Simulation summary

Q: What does ωB97X-D3(BJ) give for the transition state of the gas-phase ligand exchange Nb(N(CH3)2)5 + BH3 → NbH(N(CH3)2)4 + BH2N(CH3)2 (singlet path, step 2 of 2)?
A: The interatomic distance R(Nb-N) for the bond cleaved during the reaction is 3.43 Å, the niobium-nitrogen bond order from Mayer analysis for the bond that the reaction breaks is 0.04, the interatomic distance R(B-H) for the bond cleaved during the reaction is 1.74 Å, the boron-hydrogen bond order from Mayer analysis for the bond that the reaction breaks is 0.22, the Nb-H bond distance (bond that forms during the reaction) is 1.78 Å and the Mayer bond order of the Nb–H bond formed in the reaction is 0.75.

Task: estimate the ωB97X-D3(BJ) result for the gas-phase ligand exchange Nb((CH3)3CN)(N(CH3)2)3 + SiH2I2 → Nb((CH3)3CN)(N(CH3)2)2I + SiH2IN(CH3)2.
Answer: r(Nb–N) of the reacting bond in the first reactant 2.00 Å, first-reactant Mayer bond order for the Nb–N bond that undergoes reaction 0.85, Hirshfeld charge q_Nb in reactant 1 0.78 e, length of the reacting Si–I bond in the second reactant 2.41 Å, Mayer bond order of the second reactant's reacting silicon–iodine bond 1.18 and Hirshfeld charge on Si in the second reactant 0.24 e